NaPt₆Ge₄ (P-6m2, hexagonal) was studied in GGA-PBEsol, where its top of the filled d band equals -1.82 eV.